Computed values

| crystal | case | functional | lowest energy found relative to the nearest pair (charge +1, 3.57 Å apart) [eV] | lowest energy found relative to the nearest pair (charge +1, 3.73 Å apart) [eV] | lowest energy found relative to the nearest pair (charge +1, 3.92 Å apart) [eV] | lowest energy found relative to the nearest pair (charge +1, 4.28 Å apart) [eV] | lowest energy found relative to the nearest pair (charge +1, 4.52 Å apart) [eV] | lowest energy found relative to the nearest pair (charge +1, 4.77 Å apart) [eV] |
|---|---|---|---|---|---|---|---|---|
| monoclinic HfO$_{2}$ | vacancy–Lu complex (VO–LuHf) | DFT-r2SCAN | 0.30 | 0.43 | 0.35 | 0.41 | 0.38 | 0.36 |